{"compound": "Ba7Al13", "space_group": "P-3m1", "system": "K at the Ba position (site 2 of 4), substituted fraction x = 1/14", "method": "SevenNet-l3i5 (machine-learned potential)", "ΔE_sub [eV]": 1.02}
{"compound": "Ti3Pd", "space_group": "Pm-3n", "system": "Ta substituting for Ti, 1 in 24", "method": "HSE06", "ΔE_sub [eV]": 0.04}